First-principles data

We ran r²SCAN+rVV10 on a free-standing (001) film of 6 cation layers cut from monoclinic (P21/c) Hf0.5Zr0.5O2 (Hf and Zr in alternate planes, 2×1 cell, bare, doped with 1 Ti for Hf per 53 Å² cell, dopants in the second cation layer at the face with the lower vacuum level before doping) (remark: not checked against measurements) and found that its solution energy (taking up rutile TiO2 and giving off monoclinic HfO2) is 0.151 eV per Ti and its change on doping in the vacuum-level step (face with the higher vacuum level before doping minus face with the lower vacuum level before doping) is 0.00 eV.